Within PBEsol + non-self-consistent spin-orbit coupling on rescaled r²SCAN geometries, tantalum phosphide (I4_1md, tetragonal) is found to have a bulk DOS at the Fermi level of 0.0340 states/(eV atom).
titanium monosilicide (Pnma, orthorhombic) was studied in DFT-r2SCAN, where its bulk DOS at the Fermi level equals 0.239 states/(eV atom).
TaSi2 (P6222) was studied in DFT-r2SCAN, where its bulk DOS at the Fermi level equals 0.301 states/(eV atom).
Within PBEsol + non-self-consistent spin-orbit coupling on rescaled r²SCAN geometries, ruthenium metal (P6_3/mmc, hexagonal) is found to have a bulk DOS at the Fermi level of 0.780 states/(eV atom).